PBEsol on HSE06 geometries run on cassiterite (SnO2), Al at the Sn position complexed with F at the O position (Al_Sn–F_O), charge +1, spin 1/2, about Cs symmetry, nucleus: Sn with 6 O at 2.02 to 2.24 Å, 2.24 Å from the atom with the most spin (remark: the isotropic part lacks core polarization) finished: isotropic ¹¹⁹Sn hyperfine coupling a = 111 MHz, axial ¹¹⁹Sn hyperfine coupling b (A∥ = a + 2b) = 3.30 MHz